Computed values

Mg3Sc3Cu2 (space group P-62m) / MS-PBEl / E_form -0.1 eV/atom